DFT results

## F-43m GaP host with selenium incorporated at 3.12% of the phosphorus lattice positions (7.7×10²⁰ cm⁻³), periodic array of neutral dopants, at the undoped r2SCAN lattice, no spin-orbit coupling
r²SCAN results
remark: not checked against measurements
number of free electrons donated by each dopant atom: 1

## F-43m AlAs host with sulfur incorporated at 3.12% of the arsenic lattice positions (6.8×10²⁰ cm⁻³), periodic array of neutral dopants, at the undoped r2SCAN lattice, no spin-orbit coupling
TASK on r2SCAN geometries results
remark: not checked against measurements
number of free electrons donated by each dopant atom: 1